Computed values

## clean W(110), B atom (in BH2; bonded to 2 H, and to 4 W of the surface) of the adsorbed product of the step BH3 → BH2* + H*, adsorption density 0.88 nm⁻²
RPBE ΔSCF on r2SCAN+rVV10 geometries results
remark: not checked against measurements; the product may have lower forms
work-function-corrected B 1s binding energy shift vs. B with 3 bonded H neighbours in BH₃ vapour (Φ of the adsorbate-free surface added): -4.91 eV

## bare monoclinic HfO2(001), B atom (in BF2; bonded to 2 F, and to 2 O of the surface) of reacted BF3 (split into BF2 (on Hf and O) and F (on Hf)), coverage 0.95 per nm²
r2SCAN ΔSCF on r2SCAN+rVV10 geometries results
remark: not checked against measurements; the surface is metastable, as it has a lower form; other products may be lower
EB(B 1s) − EB(B 1s of B bonded to 3 F in gas-phase BF₃): -3.70 eV
B 1s BE shift, initial-state part (reference: B bonded to 3 F in gas-phase BF₃): -0.86 eV
B 1s BE shift due to final-state effects, referenced to B with 3 bonded F neighbors in BF₃ vapor: -2.84 eV